AFQMC on cohesion (with the RPA's size correction) run on chalcopyrite copper aluminium diselenide [I-42d] finished: cohesive energy from auxiliary-field quantum Monte Carlo = 3.93 eV/atom, ratio of the correlation contribution to the total cohesive energy = 41 %